Computed values

(110)-oriented CsCl-type FeRh surface, film thickness 6.3 Å by DFT (PBEsol) → spin polarisation near the Fermi level -48.74 %, largest spin moment on one atom 3.243 μB
tetragonal HfO₂, with +1% equibiaxial strain applied parallel to (001) by HSE06@PBE → calculated widest gap near the Fermi level 6.307 eV, calculated gap between filled and empty levels 6.307 eV [expt.: unstrained HfO2 (phase not stated): band gap 5.6 eV]
zinc-blende GaSb (space group F-43m) by DFT (PBE) → volume 30 Å³ per atom
(112̄0)-oriented rhombohedral ordered AlP₀.₅As₀.₅ surface (space group R3m), film thickness 9.9 Å by DFT (PBE) → surface energy 0.8 J/m²
trigonal NbS (space group P3̄m1), neutral C interstitial defect, 36-atom host supercell, Nb-rich regime by PET-OMat-S (machine-learned potential) → formation energy 3.1 eV
rhombohedral InGaAl₂O₆ (space group R3), neutral In vacancy defect, 40-site supercell by DFT (PBEsol) → mean outward shift of the defect site's first shell of neighbours 0.105 Å, largest shift of a host atom 0.210 Å
(100)-oriented tetragonal HfSnO₄ surface (space group P4̄2₁m), film thickness 4.8 Å by HSE06@PBE → ionization potential 9.0 eV
Na3Cl2Br (space group P-6m2) by PBEsol+D3 → volume 23 Å³ per atom
monoclinic BiSbSeTe₂ (space group P2/m), isolated sheet, layer number N = 1 by r2SCAN+D3(BJ) → mean distance to the nearest neighbour 2.995 Å, height between the outermost atoms 7.188 Å, lattice constant a 4.234 Å, lattice constant b 7.348 Å
(0001)-oriented dhcp Al surface, film thickness 11.8 Å by r2SCAN meta-GGA → work function 4.1 eV [expt.: Al (phase not stated): work function 4.2 eV (mean of literature values)]
BiSb₃Te₆, isolated sheet by DFT (PBE) → ionization potential 4.9 eV
hexagonal RhCo (space group P6₃/mmc) by MACE-MPA-0 (machine-learned potential) (remark: without LO-TO splitting) → highest zone-center phonon frequency 251 cm⁻¹
Li4BaSe2I2 (space group P4/mmm) by SevenNet-l3i5 (machine-learned potential) → shear modulus (Hill average) 9.93 GPa, Young's modulus (Hill average) 25.58 GPa, elastic constant C11 40.17 GPa, elastic constant C12 16.53 GPa, elastic constant C13 10.63 GPa, elastic constant C33 28.79 GPa
Pt2Mo-type MoNi₂ (space group Immm) by DFT (PBE) (remark: doubtful: it includes the strain energy of another functional's geometry) → formation energy -0.1 eV per atom
tetragonal Ca₂Pb₃Sn₃ (space group P4̄m2), Y at the Ca position (next to 4 Pb and 8 Sn), doped with 25% yttrium by DFT-LDA (remark: doubtful) → density of states within about 0.4 eV of the Fermi level 0.458 states/eV per atom
trigonal In₂Ga₃AlP₆ (space group P3m1), neutral Ga vacancy defect (site 3 of 3), 36-site supercell by r2SCAN+D3(BJ) (remark: doubtful: the moment doesn't fit the electron count, so bands are partly filled on this k-mesh) → net spin moment of the cell 1.375 μB, largest spin moment on one atom 0.270 μB